Computed values

* Tl$_{2}$SeI$_{4}$ (101) surface (space group I4/mmm, #139), slab thickness = 17.6 Å: HISS (remark: doubtful: it includes the strain energy of another functional's geometry) surface energy 0.05 J/m²
* Bi$_{2}$Ni$_{3}$Se$_{2}$ (space group I2$_{1}$3, #199), substitutional P impurity at the Se site (P$_\text{Se}$), 1/8 substitution: DFT-r2SCAN electronic DOS in a window of about ±0.4 eV centered on the Fermi energy 0.360 states/eV per atom
* PbTe$_{2}$ (001) surface (space group Pnnm, #58), slab thickness = 7.1 Å: SCAN (remark: doubtful: it includes the strain energy of another functional's geometry) surface energy 0.29 J/m²
* Al$_{3}$Cu$_{2}$NiZr$_{3}$ (10$\bar{1}$0) surface (space group P$\bar{6}$2m, #189), slab thickness = 22.5 Å: DFT (LDA) theoretical band gap 0.00 eV
* Ag$_{2}$CaBa$_{2}$S$_{4}$ (010) surface (space group C2/m, #12), slab thickness = 6.1 Å: DFT-HSE06 theoretical band gap 0.54 eV
* ZnNi$_{2}$Ca$_{2}$ (100) surface (space group Immm, #71), slab thickness = 4.1 Å: DFT-PBEsol theoretical band gap 0.00 eV
* Al5BN3As3 (space group P3m1), Si substituting for As (site 3 of 3), 1 in 12: DFT-PBEsol electronic DOS in a window of about ±0.4 eV centered on the Fermi energy 0.164 states/eV per atom
* WPO$_{5}$ (space group C2/c, #15), substitutional Se impurity at the O site (Se$_\text{O}$) (site 3 of 3), 1/20 substitution: DFT-PBEsol electronic DOS in a window of about ±0.4 eV centered on the Fermi energy 0.414 states/eV per atom
* YPt2Al (space group R-3m): DFT-HSE06 electronic DOS in a window of about ±0.4 eV centered on the Fermi energy 0.399 states/eV per atom
* CrSeI (space group Pmmn), sheet, 2 layers: r2SCAN+rVV10 cleavage energy 0.25 J/m²
* ZnRhRuTi, film, in (110) orientation,, roughly 8 angstroms thick: mBEEF work function 4.55 eV
* BiIn$_{3}$Ag$_{2}$ (110) surface (space group Fmm2, #42), slab thickness = 7.4 Å: DFT-PBEsol electronic DOS in a window of about ±0.2 eV centered on the Fermi energy 0.398 states/eV per atom